Computed values

La-doped polar orthorhombic ZrO₂ (Pca2₁) with La on 6.25% of cation sites and charge-compensating vacancies on 1.56% of O sites, (001) film at +1% biaxial strain, one quasi-random Zr30La2O63 cell, uniform polarization reversal with the polar and spacer layers swapping roles
functional: LDA
remark: the same calculation in r2SCAN+rVV10 missed its lab check; real films switch at far lower fields
intrinsic coercive field from the path's steepest slope (forward): 10.8 MV/cm
intrinsic coercive field from the path's steepest slope (backward): 31.5 MV/cm

Sr-doped polar orthorhombic Hf₀.₅Zr₀.₅O₂ (Pca2₁) with Sr on 6.25% of cation sites and charge-compensating vacancies on 3.12% of O sites, (111) film at 0% biaxial strain, one quasi-random Hf15Zr15Sr2O62 cell, uniform polarization reversal with the polar and spacer layers swapping roles
functional: PBEsol
remark: the same calculation in r2SCAN+rVV10 missed its lab check; real films switch at far lower fields
intrinsic coercive field from the path's steepest slope (forward): 5.9 MV/cm
intrinsic coercive field from the path's steepest slope (backward): 2.1 MV/cm

Mg-Ti co-doped wurtzite Al₀.₇₅Sc₀.₂₅N with 8.33% Mg and 8.33% Ti on the cation sites, stress-free, one quasi-random Al28Sc12Ti4Mg4N48 cell, uniform polarization reversal through the layered hexagonal structure
functional: r²SCAN
remark: the same calculation in r2SCAN+rVV10 missed its lab check; real films switch at far lower fields
intrinsic coercive field from the path's steepest slope (forward): 10.8 MV/cm
intrinsic coercive field from the path's steepest slope (backward): 9.5 MV/cm

Sc-doped polar orthorhombic HfO₂ (Pca2₁) with Sc on 6.25% of cation sites and charge-compensating vacancies on 1.56% of O sites, (001) film at +1% biaxial strain, one quasi-random Hf30Sc2O63 cell, uniform polarization reversal with the polar and spacer layers swapping roles
functional: PBEsol
remark: the same calculation in r2SCAN+rVV10 missed its lab check; real films switch at far lower fields
intrinsic coercive field from the path's steepest slope (forward): 26.7 MV/cm
intrinsic coercive field from the path's steepest slope (backward): 26.5 MV/cm

In-doped polar orthorhombic HfO₂ (Pca2₁) with In on 6.25% of cation sites and charge-compensating vacancies on 1.56% of O sites, (111) film at +2% biaxial strain, one quasi-random Hf30In2O63 cell, uniform polarization reversal with oxygen crossing the cation planes, through Pbcm
functional: r²SCAN
remark: the same calculation in r2SCAN+rVV10 missed its lab check; real films switch at far lower fields
intrinsic coercive field from the path's steepest slope (forward): 19.2 MV/cm
intrinsic coercive field from the path's steepest slope (backward): 20.2 MV/cm

wurtzite AlN with Si on 6.25% of the cation sites and compensating vacancies on 2.08% of the cation sites, (0001) film at +3% biaxial strain, one quasi-random Al44Si3N48 cell, uniform polarization reversal through the layered hexagonal structure
functional: PBEsol
remark: the same calculation in r2SCAN+rVV10 missed its lab check; real films switch at far lower fields
intrinsic coercive field from the path's steepest slope (forward): 19.9 MV/cm
intrinsic coercive field from the path's steepest slope (backward): 20.0 MV/cm

Ga-doped wurtzite Zn₀.₆₇Mg₀.₃₃O with Ga on 4.17% of cation sites and charge-compensating vacancies on 2.08% of cation sites, stress-free, one quasi-random Zn29Mg16Ga2O48 cell, uniform polarization reversal through the layered hexagonal structure
functional: LDA
remark: the same calculation in r2SCAN+rVV10 missed its lab check; real films switch at far lower fields
intrinsic coercive field from the path's steepest slope (forward): 10.7 MV/cm
intrinsic coercive field from the path's steepest slope (backward): 9.2 MV/cm

polar orthorhombic (Pca21) ZrO2 with Ce on 12.5% of the cation sites, (001) film at +2% biaxial strain, one quasi-random Zr28Ce4O64 cell, uniform polarization reversal with the polar and spacer layers swapping roles
functional: LDA
remark: the same calculation in r2SCAN+rVV10 missed its lab check; real films switch at far lower fields
intrinsic coercive field from the path's steepest slope (forward): 19.1 MV/cm
intrinsic coercive field from the path's steepest slope (backward): 19.0 MV/cm